Computed values

[r2SCAN] amorphous InGaZnO4, 11 O atoms (those within 4 Å of the defect) at an O vacancy (charge 0; the missing O was bonded to 3 In and 1 Ga; nearest metals In at 1.5 Å, In at 2.1 Å, Ga at 2.5 Å, In at 2.8 Å and Ga at 3.5 Å) (remark: not checked against measurements; a learned potential made the glass): average initial-state O 1s core-level binding energy shift relative to the same atoms in the defect-free structure = 0.07 eV
[r2SCAN] amorphous indium gallium zinc oxide with an atomic ratio of In:Ga:Zn = 3:1:2, 11 non-hydroxyl O atoms (those within 4 Å of the defect) at interstitial H (charge -1; as a hydroxyl; nearest metals Zn at 2.3 Å, In at 2.4 Å, In at 2.7 Å, In at 2.8 Å and In at 3.0 Å) (remark: not checked against measurements; a learned potential made the glass; metals trap two of the electrons, and in HSE06 such forms are almost never as stable as charge +1; includes a lasting rearrangement of the glass; without the cell's charged background, about 0.2 eV higher per unit of positive charge): average initial-state O 1s core-level binding energy shift relative to the same atoms in the defect-free structure = 0.20 eV
[PBEsol on HSE06 geometries] amorphous HfO2 on an amorphous In3GaZn2O8 substrate, model's 3 O atoms bonded to two Hf in the amorphous HfO2 in a stack (remark: atoms' shifts narrowly missed their lab check; one small model of the interface; includes this model's interface dipole): mean initial-state O 1s BE shift vs. the mean line inside the a-In3GaZn2O8 = -0.91 eV, min. initial-state O 1s CLS (vs. a-In3GaZn2O8 interior average) = -1.06 eV, O 1s ΔBE_max (initial state, vs. a-In3GaZn2O8 interior mean) = -0.68 eV
[PBEsol on r²SCAN geometries] TiN(001)/monoclinic HfO2(010)/TiN(001) capacitor, model's 2 O atoms bonded to four Hf and one Ti in the monoclinic HfO2(010) in a stack (remark: atoms' shifts narrowly missed their lab check; one small model of the interface; the stack has a lower, rebuilt form; the shift's zero is unsure by a few tenths of an eV): avg. initial-state O 1s CLS w.r.t. the average BE 3–5.5 Å from the metal in m-HfO2(010) = 0.74 eV, min. initial-state O 1s BE shift vs. the mean line in m-HfO2(010) at 3–5.5 Å from the metal = 0.52 eV, highest O 1s binding energy shift excluding final-state effects, measured from the average line 3 to 5.5 Å away from the metal in monoclinic HfO2(010) = 0.96 eV
[r2SCAN] amorphous indium gallium zinc oxide with an atomic ratio of In:Ga:Zn = 1:1:4, 12 O atoms (those within 4 Å of the defect) at an O vacancy (charge +2; the missing O was bonded to 1 In and 3 Zn; nearest metals Zn at 1.9 Å, Zn at 2.1 Å, In at 2.2 Å, Zn at 2.5 Å and Zn at 3.6 Å) (remark: not checked against measurements; a learned potential made the glass; without the cell's charged background, about 0.2 eV higher per unit of positive charge): average initial-state O 1s core-level binding energy shift relative to the same atoms in the defect-free structure = 0.33 eV
[PBEsol on HSE06 geometries] Al2O3 film on the As-terminated In0.5Ga0.5As(001) substrate, model's 69 O atoms bonded to three Al in the amorphous Al2O3 in a stack (remark: atoms' shifts narrowly missed their lab check; one small model of the interface; the alloy is an ordered stand-in): mean initial-state O 1s BE shift vs. the mean line inside the a-Al2O3 = -0.02 eV, min. initial-state O 1s CLS (vs. a-Al2O3 interior average) = -1.07 eV, O 1s ΔBE_max (initial state, vs. a-Al2O3 interior mean) = 0.76 eV
[r2SCAN] amorphous In-Ga-Zn oxide (In:Ga:Zn = 3:1:1), 11 non-hydroxyl O atoms (those within 4 Å of the defect) at interstitial H (charge -1; as a hydroxyl; nearest metals In at 2.7 Å, In at 2.8 Å, In at 2.9 Å, In at 3.0 Å and Zn at 3.1 Å) (remark: not checked against measurements; a learned potential made the glass; metals trap two of the electrons, and in HSE06 such forms are almost never as stable as charge +1; includes a lasting rearrangement of the glass; without the cell's charged background, about 0.2 eV higher per unit of positive charge): average initial-state O 1s core-level binding energy shift relative to the same atoms in the defect-free structure = -0.06 eV
[r2SCAN] non-crystalline Ga-Zn oxide of metal composition Ga:Zn = 2:1, 13 O atoms (those within 4 Å of the defect) at interstitial H (charge -1; as H on metal; nearest metals Ga at 1.7 Å, Ga at 1.8 Å, Ga at 3.2 Å, Ga at 3.3 Å and Ga at 3.6 Å) (remark: not checked against measurements; a learned potential made the glass; usually not the lowest form at this charge; includes a lasting rearrangement of the glass; without the cell's charged background, about 0.2 eV higher per unit of positive charge): average initial-state O 1s core-level binding energy shift relative to the same atoms in the defect-free structure = -0.20 eV
[r2SCAN] amorphous In-Ga oxide (In:Ga = 2:1), 12 O atoms (those within 4 Å of the defect) at an O vacancy (charge +2; the missing O was bonded to 1 In and 2 Ga; nearest metals Ga at 2.3 Å, Ga at 2.4 Å, In at 2.4 Å, Ga at 3.1 Å and Ga at 3.1 Å) (remark: not checked against measurements; a learned potential made the glass; the structure isn't a minimum in HSE06; includes a lasting rearrangement of the glass; without the cell's charged background, about 0.2 eV higher per unit of positive charge): average initial-state O 1s core-level binding energy shift relative to the same atoms in the defect-free structure = 0.24 eV
[r2SCAN] amorphous indium gallium zinc oxide with an atomic ratio of In:Ga:Zn = 2:1:1, 13 O atoms (those within 4 Å of the defect) at an O vacancy holding one H (charge +1; as H on metal; the missing O was bonded to 2 In and 2 Zn; nearest metals Zn at 2.0 Å, In at 2.2 Å, In at 2.2 Å, Zn at 2.5 Å and Zn at 3.5 Å) (remark: not checked against measurements; a learned potential made the glass; without the cell's charged background, about 0.2 eV higher per unit of positive charge): average initial-state O 1s core-level binding energy shift relative to the same atoms in the defect-free structure = 0.21 eV
[r2SCAN] amorphous indium gallium zinc oxide with an atomic ratio of In:Ga:Zn = 5:1:3, 10 non-hydroxyl O atoms (those within 4 Å of the defect) at interstitial H (charge -1; as a hydroxyl; nearest metals Zn at 2.4 Å, In at 2.6 Å, In at 2.7 Å, In at 2.7 Å and In at 2.8 Å) (remark: not checked against measurements; a learned potential made the glass; it may ionize in a larger cell; metals trap two of the electrons, and in HSE06 such forms are almost never as stable as charge +1; without the cell's charged background, about 0.2 eV higher per unit of positive charge): average initial-state O 1s core-level binding energy shift relative to the same atoms in the defect-free structure = -0.02 eV
[r2SCAN] amorphous indium gallium zinc oxide with an atomic ratio of In:Ga:Zn = 1:3:6, 11 non-hydroxyl O atoms (those within 4 Å of the defect) at interstitial H (charge -1; as a hydroxyl; nearest metals Zn at 2.4 Å, Zn at 2.5 Å, Ga at 2.8 Å, Ga at 2.9 Å and Zn at 2.9 Å) (remark: not checked against measurements; a learned potential made the glass; it may ionize in a larger cell; metals trap two of the electrons, and in HSE06 such forms are almost never as stable as charge +1; without the cell's charged background, about 0.2 eV higher per unit of positive charge): average initial-state O 1s core-level binding energy shift relative to the same atoms in the defect-free structure = -0.04 eV
[r2SCAN] amorphous indium gallium zinc oxide with an atomic ratio of In:Ga:Zn = 1:3:2, 96 O atoms, no defects, quench #1 (remark: not checked against measurements; a learned potential made the glass): mean initial-state O 1s core-level shift (CLS) of the 9 sites with 1 In and 2 Ga nearest neighbours, relative to the mean binding energy of all O sites = 0.04 eV, mean initial-state ΔEB(O 1s) of the 13 atoms bonded to 1 In, 1 Ga and 1 Zn (vs. mean of all O) = -0.17 eV, mean initial-state ΔEB(O 1s) of the 4 atoms bonded to 1 In, 1 Ga and 2 Zn (vs. mean of all O) = 0.08 eV, mean initial-state O 1s core-level shift (CLS) of the 5 sites with 1 In and 3 Zn nearest neighbours, relative to the mean binding energy of all O sites = -0.05 eV
[PBEsol on r²SCAN geometries] TiN(001)/amorphous Ta2O5/TiN(001) with an excess of 5.2 O atoms nm⁻², model's 65 O atoms bonded to two Ta in the amorphous Ta2O5 in a stack (remark: atoms' shifts narrowly missed their lab check; one small model of the interface; the shift's zero is unsure by a few tenths of an eV): avg. initial-state O 1s BE shift vs. the mean BE in a-Ta2O5, 3–5.5 Å from the metal = -0.08 eV, lowest O 1s binding energy shift in the initial-state approximation, relative to the average binding energy in amorphous Ta2O5 at 3–5.5 Å from the metal = -0.73 eV, maximum initial-state O 1s binding energy minus the mean value in the amorphous Ta2O5 layer 3–5.5 Å from the metal = 0.84 eV
[r2SCAN] non-crystalline In-Ga oxide of metal composition In:Ga = 3:1, 11 non-hydroxyl O atoms (those within 4 Å of the defect) at interstitial H (charge +1; as a hydroxyl; nearest metals Ga at 2.3 Å, In at 2.6 Å, In at 2.8 Å, In at 3.0 Å and In at 3.0 Å) (remark: not checked against measurements; a learned potential made the glass; without the cell's charged background, about 0.2 eV higher per unit of positive charge): average initial-state O 1s core-level binding energy shift relative to the same atoms in the defect-free structure = 0.00 eV
[r2SCAN] amorphous In-Ga-Zn oxide (In:Ga:Zn = 3:2:1), 15 O atoms (those within 4 Å of the defect) at an O vacancy holding two H (charge 0; as two H on metals; the missing O was bonded to 2 In and 1 Zn; nearest metals In at 2.0 Å, Zn at 2.3 Å, In at 2.4 Å, Ga at 2.8 Å and Ga at 3.4 Å) (remark: not checked against measurements; a learned potential made the glass): average initial-state O 1s core-level binding energy shift relative to the same atoms in the defect-free structure = 0.14 eV
[PBEsol on HSE06 geometries] amorphous HfO2 on an amorphous InGaZnO4 substrate, model's 5 O atoms bonded to two Ga, one In and one Zn in the amorphous InGaZnO4 in a stack (remark: atoms' shifts narrowly missed their lab check; one small model of the interface): mean initial-state O 1s BE shift vs. the mean line inside the a-InGaZnO4 = 0.22 eV, min. initial-state O 1s CLS (vs. a-InGaZnO4 interior average) = -0.26 eV, O 1s ΔBE_max (initial state, vs. a-InGaZnO4 interior mean) = 0.68 eV
[PBEsol on r²SCAN geometries] amorphous Al2O3 layer between (110)-oriented molybdenum electrodes with an additional 6.2 oxygen atoms per square nanometre, model's 2 O atoms bonded to two Mo and one Al in the amorphous Al2O3 in a stack (remark: atoms' shifts narrowly missed their lab check; one small model of the interface; the stack has a lower, rebuilt form; the shift's zero is unsure by a few tenths of an eV): avg. initial-state O 1s BE shift vs. the mean BE in a-Al2O3, 3–5.5 Å from the metal = -0.02 eV, lowest O 1s binding energy shift in the initial-state approximation, relative to the average binding energy in amorphous Al2O3 at 3–5.5 Å from the metal = -0.14 eV, maximum initial-state O 1s binding energy minus the mean value in the amorphous Al2O3 layer 3–5.5 Å from the metal = 0.10 eV
[r2SCAN] amorphous indium gallium zinc oxide with an atomic ratio of In:Ga:Zn = 2:2:1, 98 O atoms, no defects, quench #2 (remark: not checked against measurements; a learned potential made the glass): average initial-state O 1s binding energy shift of the 5 atoms coordinated by 3 In, relative to the average over all O atoms = -0.36 eV, mean initial-state O 1s core-level shift (CLS) of the 4 sites with 3 In and 1 Zn nearest neighbours, relative to the mean binding energy of all O sites = 0.01 eV, mean initial-state O 1s core-level shift (CLS) of the 14 sites with 1 In and 2 Ga nearest neighbours, relative to the mean binding energy of all O sites = -0.02 eV, mean initial-state ΔEB(O 1s) of the 11 atoms bonded to 1 In, 1 Ga and 1 Zn (vs. mean of all O) = -0.02 eV, mean initial-state ΔEB(O 1s) of the 5 atoms bonded to 1 In, 1 Ga and 2 Zn (vs. mean of all O) = 0.21 eV
[PBEsol on r²SCAN geometries] orthorhombic Hf0.5Zr0.5O2 between TiN(111) electrodes with 5.6 more O per nm², model's 24 O atoms bonded to two Zr and one Hf in the orthorhombic Hf0.5Zr0.5O2 in a stack (remark: atoms' shifts narrowly missed their lab check; one small model of the interface; the oxide has a head-to-head domain wall; the shift's zero is unsure by a few tenths of an eV): mean initial-state O 1s binding-energy shift (relative to the mean line 3 to 5.5 Å from the metal in the orthorhombic Hf0.5Zr0.5O2) = -0.43 eV, lowest initial-state O 1s binding-energy shift (relative to the mean line 3 to 5.5 Å from the metal in the orthorhombic Hf0.5Zr0.5O2) = -0.66 eV, highest initial-state O 1s binding-energy shift (relative to the mean line 3 to 5.5 Å from the metal in the orthorhombic Hf0.5Zr0.5O2) = -0.32 eV
[r2SCAN] amorphous indium gallium zinc oxide with an atomic ratio of In:Ga:Zn = 1:2:1, 99 O atoms, no defects, quench #2 (remark: not checked against measurements; a learned potential made the glass): mean initial-state O 1s core-level shift (CLS) of the 16 sites with 1 In and 2 Ga nearest neighbours, relative to the mean binding energy of all O sites = 0.11 eV, mean initial-state O 1s core-level shift (CLS) of the 3 sites with 1 In and 3 Ga nearest neighbours, relative to the mean binding energy of all O sites = -0.12 eV, mean initial-state ΔEB(O 1s) of the 11 atoms bonded to 1 In, 1 Ga and 1 Zn (vs. mean of all O) = -0.32 eV, mean initial-state ΔEB(O 1s) of the 9 atoms bonded to 1 In, 1 Ga and 2 Zn (vs. mean of all O) = -0.06 eV
[r2SCAN] non-crystalline In-Zn oxide of metal composition In:Zn = 1:1, 14 O atoms (those within 4 Å of the defect) at an O vacancy holding one H (charge +1; as H on metal; the missing O was bonded to 1 In and 3 Zn; nearest metals Zn at 1.9 Å, Zn at 2.0 Å, Zn at 2.2 Å, In at 2.4 Å and Zn at 3.0 Å) (remark: not checked against measurements; a learned potential made the glass; without the cell's charged background, about 0.2 eV higher per unit of positive charge): average initial-state O 1s core-level binding energy shift relative to the same atoms in the defect-free structure = 0.15 eV
[r2SCAN] amorphous indium gallium zinc oxide with an atomic ratio of In:Ga:Zn = 4:2:3, 13 non-hydroxyl O atoms (those within 4 Å of the defect) at interstitial H (charge -1; as a hydroxyl; nearest metals Zn at 2.4 Å, Zn at 2.6 Å, Ga at 2.7 Å, In at 2.8 Å and In at 2.8 Å) (remark: not checked against measurements; a learned potential made the glass; metals trap two of the electrons, and in HSE06 such forms are almost never as stable as charge +1; without the cell's charged background, about 0.2 eV higher per unit of positive charge): average initial-state O 1s core-level binding energy shift relative to the same atoms in the defect-free structure = -0.19 eV
[r2SCAN] amorphous indium gallium zinc oxide with an atomic ratio of In:Ga:Zn = 10:1:1, 13 O atoms (those within 4 Å of the defect) at an O vacancy (charge +2; the missing O was bonded to 2 In and 1 Zn; nearest metals In at 2.1 Å, Zn at 2.2 Å, In at 2.6 Å, In at 3.3 Å and In at 3.4 Å) (remark: not checked against measurements; a learned potential made the glass; without the cell's charged background, about 0.2 eV higher per unit of positive charge): average initial-state O 1s core-level binding energy shift relative to the same atoms in the defect-free structure = 0.14 eV